Calculated properties

crystal & symmetry & case & theory & remark & result \\
\hline
calcium difluoride & Fm-3m, no. 225 & calcium vacancy (V$_{Ca}$), most favourable atomic arrangement for each defect charge & HSEsol & not checked against measurements & transition level above valence band (-1/-2) 1.83 eV; pressure coefficient of the transition level's height above the valence band (-1/-2) 44 meV/GPa; pressure coefficient of the transition level's depth below the conduction band (-1/-2) 25 meV/GPa \\
low quartz (silicon dioxide) & - & silicon vacancy (V$_{Si}$), total magnetic moment 1 μB for q = -3 and 0 μB for q = -4, metastable configuration at q = -4 & HISS & an unsure charge correction; this method missed its lab check & transition level above valence band (-3/-4) 5.83 eV; transition level below conduction band (-3/-4) 3.15 eV \\
SiH3SiHSiH3 adsorbed on Mo/Si-terminated tetragonal MoSi2(110) & - & - & rev-vdW-DF2 & an adsorbate has partly split; some starts fell apart, so it may be short-lived & net Bader charge on the adsorbate -0.58 e; work function change on adsorption (one adsorbate per 1.25 nm²) 0.13 eV; highest harmonic wavenumber of the adsorbate 2122 cm-1 \\
NH$_{2}$/NH-terminated β-Si$_{3}$N$_{4}$(0001) with 6.0 NH$_{2}$ nm⁻² and 6.0 NH nm⁻² & - & surface N atom (bonded to 2 H and Si, and to Si of the adsorbate; level with the adsorbate-free surface's top heavy atom) beside intact adsorbed SiF4, adsorbed at an areal density of 0.67/nm² & HSE06 ΔSCF on r2SCAN+rVV10 geometries & its lab check passed, but had no case like this & core-level N 1s binding energy (from the vacuum level of the adsorbate-free surface, calibrated to one measured line) 403.96 eV; core-level N 1s binding-energy shift (relative to the substrate's own line) 3.52 eV \\
freestanding anatase (I41/amd) TiO$_{2}$ (001) slab with 6 cation layers & - & 2×2 cell, with 1 × (O replaced by 2 F) on each face per 57 Å² cell & r2SCAN+rVV10 & not checked against measurements & change from the bulk in the spacing between cation layers 1 and 2 (counted from the surface, mean of both faces) -1.6 %; change from the bulk in the spacing between cation layers 2 and 3 (counted from the surface, mean of both faces) 0.2 %; change from the bulk in the spacing between cation layers 3 and 4 (counted from the surface, mean of both faces) 0.0 % \\
free-standing (10-10) film of 2 cation layers cut from hexagonal (P-3m1) La2O3 & - & pristine surface, indexed using lattice parameters 3.9, 3.9 and 6.1 Å & one-shot HSE06 on r2SCAN+rVV10 orbitals and geometries & not checked against measurements; it may have no barrier to the lower form; only metastable; the k-mesh can miss a band edge & electron affinity (from the bulk band edge, mean of both faces) 1.20 eV \\
amorphous phase of In-Ga-Zn-O with 5:1:6 cation stoichiometry & - & O atom (bonded to 1 In and 3 Zn; 3.18 Å from the defect) at an O vacancy (charge +2; the missing O was bonded to 2 In and 2 Zn; nearest metals Zn at 1.9 Å, In at 2.2 Å, In at 2.3 Å, Zn at 2.6 Å and Ga at 3.2 Å) & r²SCAN & not checked against measurements; a learned potential made the glass; without the cell's charged background, about 0.2 eV higher per unit of positive charge; with the core hole its sign may differ & initial-state O 1s binding-energy shift (relative to its element's mean in the defect-free film) 0.14 eV; initial-state O 1s binding-energy shift (relative to the same atom without the defect) 0.01 eV \\
alpha-aluminium oxide & - & complex of a nitrogen atom occupying an oxygen lattice site and an oxygen vacancy (N$_{O}$–V$_{O}$), charge 0, spin 1/2, about C1 symmetry, nucleus: O with 4 Al at 1.85 to 1.98 Å, 1.85 Å from the atom with the most spin & PBEsol on HSE06 geometries & - & isotropic ¹⁷O hyperfine coupling a -14.5 MHz; axial ¹⁷O hyperfine coupling b (A∥ = a + 2b) -3.03 MHz; quadrupole coupling eQVzz/h of ¹⁷O 2.13 MHz; net spin on the atom (in its Voronoi cell) 0.023 electrons \\
Σ5 (310)[001] symmetric tilt grain boundary in CsCl-type IrAl & - & - & r²SCAN & not checked against measurements & grain boundary energy 1.369 J/m²; excess volume per area 0.50 Å \\
pristine W(110) & - & S atom (bonded to H and C, and to 2 W of the surface) of intact adsorbed HexSH, adsorbed at an areal density of 0.88/nm² & RPBE ΔSCF on r2SCAN+rVV10 geometries & its lab check passed, but had no case like this; at best metastable, as a reacted form is lower & core-level S 2p3/2 binding energy (from the Fermi level, calibrated to one measured line) 164.08 eV \\
beryllium & P6$_{3}$/mmc, no. 194 & (11-20) cleavage, cut across the 1.13 Å interlayer gap & r²SCAN & - & traction (at a rigid opening of 1.05 Å) 24.5 GPa; traction (at a rigid opening of 1.4 Å) 14.5 GPa; traction (at a rigid opening of 1.9 Å) 6.05 GPa; traction (at a rigid opening of 2.6 Å) 2.07 GPa; traction (at a rigid opening of 3.6 Å) 0.70 GPa \\
dimerized Si(100)-(2×1) with one terminal Si-F bond per dimer atom & - & etch step (*Si)2(*SiF)SiF + HF(g) → (*Si)(*SiF)SiF2 + *SiH (HF breaking the Si-Si back bond; biaxially strained by -2%), 1.14 nm² supercell & HSE06-D3(BJ)//r2SCAN+rVV10 with a ωB97M-V cluster correction & r2SCAN+rVV10 missed its lab check on barriers & activation barrier (from the adsorbed state) 1.74 eV; transition-state energy (relative to the separated reactants) 1.40 eV; reverse barrier 2.09 eV; overall barrier (largest rise from any state to a later one) 1.74 eV \\